Simulation summary

compound	symmetry	case	theory	remark	result
β-Li2SnO3	-	wavelength: 193, thickness: 2000, diameter: 50, bias: 3, gap: HSE06, bands: semilocal, hole mobility: 1, permittivity: 7.5, shift: 1	AMSET (on r²SCAN's bands)	with an input set by hand	μ_e in the photodiode 59.4 cm²/(V s)
lead bismuth selenide (PbBi2Se4)	R-3m	wavelength: 1000, thickness: 2500, diameter: 13, bias: 5, gap: HSE06, bands: semilocal	AMSET (on r²SCAN's bands)	-	μ_e in the photodiode 491.9 cm²/(V s); photodiode hole mobility μ_h 134.1 cm²/(V s)
Ge4SiTe6	Cc	-	AMSET (on r²SCAN's bands)	-	μ_e in the photodiode 29.8 cm²/(V s); photodiode hole mobility μ_h 8.9 cm²/(V s)
beta-GeS2	P21/c	-	AMSET (on r²SCAN's bands)	-	μ_e in the photodiode 21.1 cm²/(V s); photodiode hole mobility μ_h 4.2 cm²/(V s)
ZnSnSbP	Cc	-	AMSET (on r²SCAN's bands)	-	μ_e in the photodiode 3641.6 cm²/(V s); photodiode hole mobility μ_h 935.1 cm²/(V s)
Au2SbS2	C2/m	-	AMSET (on HSE06's bands)	-	μ_e in the photodiode 109.0 cm²/(V s); photodiode hole mobility μ_h 28.5 cm²/(V s)
Mg5CdS6	P31m	wavelength: 355, thickness: 2000, diameter: 80, bias: 5, gap: HSE06, bands: semilocal	AMSET (on r²SCAN's bands)	-	μ_e in the photodiode 120.4 cm²/(V s); photodiode hole mobility μ_h 6.5 cm²/(V s)
barium aluminum phosphide (Ba3Al2P4)	C2/c	wavelength: 355, thickness: 2000, diameter: 50, bias: 3, gap: HSE06, bands: semilocal	AMSET (on r²SCAN's bands)	-	μ_e in the photodiode 11.8 cm²/(V s); photodiode hole mobility μ_h 29.2 cm²/(V s)
ScTeBr	Pmmn	-	AMSET (on r²SCAN's bands)	-	μ_e in the photodiode 7.3 cm²/(V s); photodiode hole mobility μ_h 49.4 cm²/(V s)
ordered Cd0.8Zn0.2S	R3m	-	AMSET (on HSE06's bands)	-	μ_e in the photodiode 235.3 cm²/(V s); photodiode hole mobility μ_h 17.9 cm²/(V s)
orthorhombic ZnGeN2	Pna21	-	AMSET (on r²SCAN's bands)	-	μ_e in the photodiode 951.6 cm²/(V s); photodiode hole mobility μ_h 50.6 cm²/(V s)
yttrium scandium sulfide (Y3ScS6)	P21/m	-	AMSET (on r²SCAN's bands)	-	μ_e in the photodiode 24.0 cm²/(V s); photodiode hole mobility μ_h 28.3 cm²/(V s)
Ag2W2O7	P-1	wavelength: 248, thickness: 2000, diameter: 50, bias: 3, gap: HSE06, bands: semilocal	AMSET (on r²SCAN's bands)	-	μ_e in the photodiode 6.4 cm²/(V s); photodiode hole mobility μ_h 1.8 cm²/(V s)
silver beryllium tin telluride (Ag2BeSnTe4)	I-4	wavelength: 850, thickness: 800, diameter: 10, bias: 2.8, gap: HSE06, bands: hse06, electron mobility: 1100	a device simulation on DFT inputs	with an input set by hand	μ_e in the photodiode 1100.0 cm²/(V s)
Ca3SbN	Pm-3m	-	AMSET (on r²SCAN's bands)	-	μ_e in the photodiode 100.6 cm²/(V s); photodiode hole mobility μ_h 149.9 cm²/(V s)
delafossite CuScO2	R-3m	-	AMSET (on r²SCAN's bands)	-	μ_e in the photodiode 74.3 cm²/(V s); photodiode hole mobility μ_h 11.9 cm²/(V s)